Calculated properties

When HoB2C2 (space group P4/mbm) is calculated with r2SCAN meta-GGA, the ħω_p is 5.3 eV, the Fermi velocity v_F (rms) is 0.80 ×10⁶ m/s, the logarithmic moment ω_ln of the Eliashberg function is 36 meV, the ħω̄_2 is 54 meV, the product λ⟨ω²⟩ of electron-phonon coupling strength and mean-square phonon energy is 1500 meV² and the energy below which phonons contribute 50% of the EPC constant λ is 34 meV.
We ran r2SCAN meta-GGA on the S 2p core level of Ag2In2SeS3 (space group C2) (reference: 2H-TaS2, in space group 194) and found that its core-level-to-VBM binding energy difference is 161.37 eV, its core-level binding energy shift is 0.56 eV, its initial-state contribution to the core-level shift is 0.14 eV and its BE shift due to core-hole screening is 0.42 eV.
We ran r2SCAN+rVV10 on BaAu2SnS4 (space group I222, No. 23) (600 K) and found that its median group velocity v_g of the heat carriers in the direction of maximum thermal conductivity is 1.1 km/s and its median lifetime of heat-carrying phonons along the direction of highest thermal conductivity is 4.7 ps.
When Ba2V3O9 (space group P2_1, No. 4) (300 K) is calculated with r2SCAN+U, the κ_L,a is 0.69 W/m·K, the lattice thermal conductivity along the b axis is 1.1 W/m·K and the LTC along the c-axis is 0.84 W/m·K.
We ran r2SCAN+U on Sr2Mn3O8 (space group C2/m, No. 12) (600 K) and found that its κ_L,a is 4.7 W/m·K, its lattice thermal conductivity along the b axis is 5.3 W/m·K and its LTC along the c-axis is 6.7 W/m·K.
We ran r2SCAN with spin–orbit coupling on electrons in RuPS (space group P21/c) (remark: The undoped crystal's own electrons and holes change the coefficient by 10 μV/K or more up to 10¹⁸ per cm³ at 600 K and up to 10¹⁹ at 900 K, and the second set's often at heavier doping and lower temperature too. Those values, of which some even have their sign reversed, hang on the gap, and on giving electrons and holes the same relaxation time. r2SCAN usually makes a gap too narrow. HSE06 gives these bands a gap of 1.23 eV) and found that its S (900 K, doping 1e+18 cm⁻³) is 37 uV/K, its S (900 K, doping 1e+19 cm⁻³) is -296 uV/K, its S (900 K, doping 1e+20 cm⁻³) is -358 uV/K and its S (900 K, doping 1e+21 cm⁻³) is -177 uV/K.
We ran r2SCAN with spin–orbit coupling on holes in SrSnO3 (space group Imma) and found that its S (300 K, doping 1e+18 cm⁻³) is 704 uV/K, its S (300 K, doping 1e+19 cm⁻³) is 506 uV/K, its S (300 K, doping 1e+20 cm⁻³) is 310 uV/K and its S (300 K, doping 1e+21 cm⁻³) is 129 uV/K.
When holes in Bi2GeSe4 (space group R3m) is calculated with r2SCAN with spin–orbit coupling (remark: The undoped crystal's own electrons and holes change the coefficient by 10 μV/K or more up to 10¹⁹ per cm³ at 300 K, up to 10²⁰ at 600 K and up to 10²⁰ at 900 K, and the second set's often at heavier doping and lower temperature too. Those values, of which some even have their sign reversed, hang on the overlap, and on giving electrons and holes the same relaxation time. r2SCAN can close a real gap. HSE06 gives these bands a gap of 0.03 eV), the peak relaxation-time-normalized power factor at 600 K with S at least 100 μV K⁻¹ in absolute value is 12 ×10¹⁰ W/(m K² s).
When AgCdInS3 (space group Cm) is calculated with r2SCAN+rVV10, the root mean square displacement (RMSD) of Ag along the crystallographic a axis at 298 K is 0.198 Å, the rms displacement of Ag along the b axis at 298 K is 0.216 Å, the rms displacement of Ag along c at 298 K is 0.199 Å, the root mean square displacement (RMSD) of Cd along the crystallographic a axis at 298 K is 0.153 Å, the rms displacement of Cd along the b axis at 298 K is 0.149 Å and the rms displacement of Cd along c at 298 K is 0.158 Å.
We ran PBEsol with spin–orbit coupling on YPt4Au (space group F-43m) and found that its ħω_p is 4.4 eV, its Fermi velocity v_F (rms) is 0.46 ×10⁶ m/s, its density of states at the Fermi level for both spins is 0.61 per eV per atom, its λ_e-ph is 0.73, its transport e-ph coupling strength (λ_tr) is 0.79 and its phonon energy at which the cumulative transport electron-phonon coupling reaches half its total is 5.8 meV.
When MnGa2Se2S2 (space group P1) is calculated with r2SCAN meta-GGA, the mean onsite force constant of the manganese atoms is 105 N/m, the mean onsite force constant of the gallium atoms is 167 N/m, the mean onsite force constant of the selenium atoms is 133 N/m and the mean onsite force constant of the sulfur atoms is 140 N/m.
When holes in the valence band of ThOS (space group P4/nmm, No. 129) is calculated with HSE06 with spin–orbit coupling, the S (300 K, doping 1e+18 cm⁻³) is 493 uV/K, the S (300 K, doping 1e+19 cm⁻³) is 299 uV/K, the S (300 K, doping 1e+20 cm⁻³) is 128 uV/K and the S (300 K, doping 1e+21 cm⁻³) is 33 uV/K.
When negative charge carriers (e⁻) in baddeleyite-type NbON is calculated with r2SCAN with spin–orbit coupling, the S (900 K, doping 1e+18 cm⁻³) is -792 uV/K, the S (900 K, doping 1e+19 cm⁻³) is -594 uV/K, the S (900 K, doping 1e+20 cm⁻³) is -398 uV/K and the S (900 K, doping 1e+21 cm⁻³) is -219 uV/K.
When negative charge carriers (e⁻) in CdCN3H6I3 (space group Cc, No. 9) is calculated with r2SCAN with spin–orbit coupling, the S (900 K, doping 1e+18 cm⁻³) is -561 uV/K, the S (900 K, doping 1e+19 cm⁻³) is -365 uV/K, the S (900 K, doping 1e+20 cm⁻³) is -192 uV/K and the S (900 K, doping 1e+21 cm⁻³) is -82 uV/K.
We ran r2SCAN with spin–orbit coupling on CaPtSi (space group P2_13, No. 198) (remark: The undoped crystal's own electrons and holes change the coefficient by 10 μV/K or more up to 10²¹ per cm³ at 300 K, up to 10²¹ at 600 K and up to 10²¹ at 900 K, and the second set's often at heavier doping and lower temperature too. Those values hang on the overlap, and on giving electrons and holes the same relaxation time. HSE06 gives these bands no gap) and found that its thermopower of the undoped material at 300 K assuming DOS-proportional scattering is 5 uV/K, its thermopower of the undoped material at 600 K assuming DOS-proportional scattering is 10 uV/K and its thermopower of the undoped material at 900 K assuming DOS-proportional scattering is 16 uV/K.
We ran PBEsol with spin–orbit coupling on La3Pt2CuIn3 (space group P-62m, No. 189) and found that its ħω_p is 3.3 eV, its Fermi velocity v_F (rms) is 0.42 ×10⁶ m/s, its density of states at the Fermi level for both spins is 0.54 per eV per atom, its λ_e-ph is 0.36, its transport e-ph coupling strength (λ_tr) is 0.38 and its phonon energy at which the cumulative transport electron-phonon coupling reaches half its total is 10 meV.
We ran r2SCAN+U+rVV10 on CdI2-type VCl2 (600 K) and found that its median group velocity v_g of the heat carriers in the direction of maximum thermal conductivity is 2.3 km/s and its median lifetime of heat-carrying phonons along the direction of highest thermal conductivity is 4.4 ps.
When holes in the valence band of BaIn2P2 (space group P2_1/m, No. 11) is calculated with r2SCAN with spin–orbit coupling (remark: The undoped crystal's own electrons and holes change the coefficient by 10 μV/K or more up to 10¹⁹ per cm³ at 900 K, and the second set's often at heavier doping and lower temperature too. Those values hang on the gap, and on giving electrons and holes the same relaxation time. r2SCAN usually makes a gap too narrow. HSE06 gives these bands a gap of 0.96 eV), the S (900 K, doping 1e+18 cm⁻³) is 104 uV/K, the S (900 K, doping 1e+19 cm⁻³) is 407 uV/K, the S (900 K, doping 1e+20 cm⁻³) is 233 uV/K and the S (900 K, doping 1e+21 cm⁻³) is 68 uV/K.
When FeSb(PO4)2 (space group P2_1/m, No. 11) is calculated with r2SCAN+U+rVV10 and HSE06, the clamped-ion dielectric permittivity ε(∞) is 3.65, the ε_ionic is 11.0, the refractive index is 1.91, the double refraction is 0.191, the optical reflectivity at photon energies below E_g is 0.098 and the electronic polarizability volume is 16.7 Å³ per formula unit.
We ran r2SCAN with spin–orbit coupling on electrons in Si5O(PO4)6 (space group R-3) and found that its maximum power factor divided by relaxation time at 300 K is 3.1 ×10¹⁰ W/(m K² s), its maximum power factor divided by relaxation time at 600 K is 8.5 ×10¹⁰ W/(m K² s) and its maximum power factor divided by relaxation time at 900 K is 15 ×10¹⁰ W/(m K² s).
We ran r2SCAN+rVV10 on Ba6N3HCl2 (space group P-3m1, No. 164) and found that its F_vib(50 K) is 31 meV atom⁻¹, its F_vib(100 K) is 26 meV atom⁻¹, its F_vib(200 K) is 2 meV atom⁻¹, its F_vib(298 K) is -31 meV atom⁻¹, its F_vib(600 K) is -177 meV atom⁻¹ and its F_vib(1000 K) is -430 meV atom⁻¹.
We ran r2SCAN meta-GGA on LiNbO3-type LiTaO3 and found that its Li-projected mean phonon frequency is 336 1/cm, its Ta-projected mean phonon frequency is 178 1/cm and its O-projected mean phonon frequency is 451 1/cm.
We ran r2SCAN meta-GGA on PdIr2F9 (space group P321, No. 150) and found that its centroid of the phonon DOS is 282 1/cm, its θ_D (from mean phonon frequency) is 540 K, its largest gap in the phonon spectrum is 118 1/cm, its zero-point energy is 52.4 meV atom⁻¹ and its mass-specific isochoric heat capacity at 298 K is 0.376 J/(g K).
When ZnBeTe2 (space group I-42d, No. 122) is calculated with r2SCAN+rVV10 and r2SCAN, the mean LO phonon frequency ω_LO is 33 meV.